Crystal & Symmetry & Case & Functional & γ$_{surf}$ [J/m2] \\
\hline
FeCo$_{7}$Cu$_{2}$Te$_{2}$ & P$\bar{3}$m1 & (0001) slab & r2SCAN & 0.1 \\